Q: What does RPBE//r2SCAN+rVV10 give for the reaction O-Ta(NMe2)4* + NH3 → O-Ta(NH2)(NMe2)3* + HNMe2 (co-reactant's ligand exchange; following O-H* + Ta(NMe2)5 → O-Ta(NMe2)4* + HNMe2; the grafted Ta is bonded to one O of the surface) on α-cristobalite SiO₂(101) terminated by 4.9 non-geminal single silanol groups per nm² (cell cross-section 1.63 nm² parallel to the surface) (remark: not checked against measurements)?
A: The binding energy before reaction (negative if bound) is 0.06 eV, the reaction energy ΔE, separated reactants → separated products is -0.30 eV, the energy of reaction from isolated reactants to isolated products, at the best site identified is -0.63 eV, the energy of reaction from isolated reactants to adsorbed products, before any product desorbs is 0.13 eV and the E_des of the gaseous product is -0.43 eV.